Compound & Symmetry & Theory & Result \\
\hline
La2Ca3Ge4 & P2_1/c & r2SCAN meta-GGA & mean net atomic charge of Ca from Bader analysis 1.33 e; mean net atomic charge of La from Bader analysis 1.43 e; mean net atomic charge of Ge from Bader analysis -1.71 e \\
Ti4AlC3 & P63/mmc & r2SCAN meta-GGA & mean net atomic charge of Ti from Bader analysis 1.63 e; mean net atomic charge of Al from Bader analysis -0.80 e; mean net atomic charge of C from Bader analysis -1.90 e \\
RbIn2TaCl8 & P2/m & r2SCAN+rVV10 & mean net atomic charge of Rb from Bader analysis 0.88 e; mean net atomic charge of In from Bader analysis 0.85 e; mean net atomic charge of Ta from Bader analysis 2.55 e; mean net atomic charge of Cl from Bader analysis -0.64 e \\
Pd3ZrSi3 & Cmcm & r2SCAN meta-GGA & mean net atomic charge of Zr from Bader analysis 1.56 e; mean net atomic charge of Pd from Bader analysis -0.60 e; mean net atomic charge of Si from Bader analysis 0.08 e \\
LaRbSe4 & P4/nbm & r2SCAN+rVV10 & mean net atomic charge of Rb from Bader analysis 0.81 e; mean net atomic charge of La from Bader analysis 1.81 e; mean net atomic charge of Se from Bader analysis -0.66 e \\
Be3Pd2Rh & P4/mmm & r2SCAN meta-GGA & mean net atomic charge of Rh from Bader analysis -2.04 e; mean net atomic charge of Pd from Bader analysis -1.31 e; mean net atomic charge of Be from Bader analysis 1.55 e \\
Zn17Yb2 & R-3m & r2SCAN meta-GGA & mean net atomic charge of Yb from Bader analysis 1.38 e; mean net atomic charge of Zn from Bader analysis -0.16 e \\
BiAu2CaSb & P2_1/m & r2SCAN+rVV10 & mean net atomic charge of Ca from Bader analysis 1.47 e; mean net atomic charge of Au from Bader analysis -0.74 e; mean net atomic charge of Bi from Bader analysis 0.06 e; mean net atomic charge of Sb from Bader analysis -0.04 e \\
TmCuAs2 & P4/nmm & r2SCAN meta-GGA & mean net atomic charge of Tm from Bader analysis 1.70 e; mean net atomic charge of Cu from Bader analysis 0.11 e; mean net atomic charge of As from Bader analysis -0.90 e \\
MgCoSn & Pnma & r2SCAN meta-GGA & mean net atomic charge of Mg from Bader analysis 1.55 e; mean net atomic charge of Co from Bader analysis -0.87 e; mean net atomic charge of Sn from Bader analysis -0.68 e \\
AgPd & P-6m2 & r2SCAN meta-GGA & mean net atomic charge of Pd from Bader analysis -0.13 e; mean net atomic charge of Ag from Bader analysis 0.13 e \\
SnZrIr2 & P6_3/mmc & r2SCAN meta-GGA & mean net atomic charge of Ir from Bader analysis -1.27 e; mean net atomic charge of Zr from Bader analysis 1.82 e; mean net atomic charge of Sn from Bader analysis 0.71 e \\
Zn3Pt2NiHf3 & P-62m & r2SCAN meta-GGA & mean net atomic charge of Hf from Bader analysis 1.76 e; mean net atomic charge of Ni from Bader analysis -0.92 e; mean net atomic charge of Pt from Bader analysis -2.01 e; mean net atomic charge of Zn from Bader analysis -0.11 e \\
Mo3C2 & R-3c & r2SCAN meta-GGA & mean net atomic charge of Mo from Bader analysis 1.02 e; mean net atomic charge of C from Bader analysis -1.53 e \\
ScKP2S6 & Fdd2 & r2SCAN+rVV10 & mean net atomic charge of K from Bader analysis 0.83 e; mean net atomic charge of Sc from Bader analysis 1.87 e; mean net atomic charge of P from Bader analysis 1.32 e; mean net atomic charge of S from Bader analysis -0.89 e \\
IrPb2KO6 & Pnnm & r2SCAN meta-GGA & mean net atomic charge of K from Bader analysis 0.85 e; mean net atomic charge of Pb from Bader analysis 1.62 e; mean net atomic charge of Ir from Bader analysis 2.17 e; mean net atomic charge of O from Bader analysis -1.04 e \\
Al2Co2LaB & P4/mmm & r2SCAN meta-GGA & mean net atomic charge of La from Bader analysis 1.30 e; mean net atomic charge of Co from Bader analysis -1.27 e; mean net atomic charge of Al from Bader analysis 0.88 e; mean net atomic charge of B from Bader analysis -0.52 e \\
AuPt2Hf2 & P4/mbm & r2SCAN meta-GGA & mean net atomic charge of Hf from Bader analysis 1.92 e; mean net atomic charge of Pt from Bader analysis -1.57 e; mean net atomic charge of Au from Bader analysis -0.71 e \\
Ni4Ca3P4 & Immm & r2SCAN meta-GGA & mean net atomic charge of Ca from Bader analysis 1.39 e; mean net atomic charge of Ni from Bader analysis -0.14 e; mean net atomic charge of P from Bader analysis -0.91 e \\
SnPbCd2Cs4 & Amm2 & r2SCAN meta-GGA & mean net atomic charge of Cs from Bader analysis 0.67 e; mean net atomic charge of Cd from Bader analysis -0.28 e; mean net atomic charge of Pb from Bader analysis -1.05 e; mean net atomic charge of Sn from Bader analysis -1.05 e \\
NbSeSBr2 & P-1 & r2SCAN+rVV10 & mean net atomic charge of Nb from Bader analysis 1.70 e; mean net atomic charge of Se from Bader analysis -0.12 e; mean net atomic charge of S from Bader analysis -0.48 e; mean net atomic charge of Br from Bader analysis -0.55 e \\
Au4Cu5Rh & P4/mmm & r2SCAN meta-GGA & mean net atomic charge of Rh from Bader analysis -0.24 e; mean net atomic charge of Cu from Bader analysis 0.32 e; mean net atomic charge of Au from Bader analysis -0.34 e \\
Al8Cu4Ca & I4/mmm & r2SCAN meta-GGA & mean net atomic charge of Ca from Bader analysis 1.27 e; mean net atomic charge of Cu from Bader analysis -1.46 e; mean net atomic charge of Al from Bader analysis 0.57 e \\
RhPd2Sn2 & Cmc21 & r2SCAN meta-GGA & mean net atomic charge of Rh from Bader analysis -0.51 e; mean net atomic charge of Pd from Bader analysis -0.46 e; mean net atomic charge of Sn from Bader analysis 0.71 e \\